r²SCAN+rVV10 run on pristine Mo(110), band of the symmetric C-H stretch of CH3 bonded to C (one mode per cell) at the reacting site after the step Pt(MeCp)Me3 → Pt(MeCp)Me2* + Me*, 1.1 nm² surface cell (remark: not checked against measurements; other bonds also changed, which the equation doesn't show; the product may have lower forms) finished: IR intensity per cell with the field normal to the surface = 20 km/mol
r²SCAN run on substitutional C on the O site plus added H near the a-SiO2/a-InGaZnO4 heterointerface (interface model 2), 6.6 Å from interface 1 on the amorphous InGaZnO4 side (remark: one site in one model; includes a wider rearrangement of the stack; an unsure charge correction; the defect moves or rebonds away from this site; its depth differs with its charge; not checked against measurements) finished: detachment energy of hydrogen as a free atom, with the charge state staying at +4 = 2.65 eV
HSE06 at r²SCAN's lattice run on GaAs, complex of substitutional Si on the As site and substitutional Sn on the Ga site, charge 0, C3v symmetry, local vibrational mode: the highest of 2, 2-fold degenerate finished: harmonic wavenumber for a supercell of 64 lattice sites with single-k-point sampling = 403 cm-1
r²SCAN+rVV10 run on Si(OEt)4 adsorbed on Ge(100)-(2×1), with one OH and one H on each dimer, and every OH on the same side of the row, undissociated, 0.78 molecules/nm² finished: min. d(H···O), H-bond with surface O-H as the donor = 1.80 Å, largest-magnitude change in C-O bond length on adsorption (signed) = 0.026 Å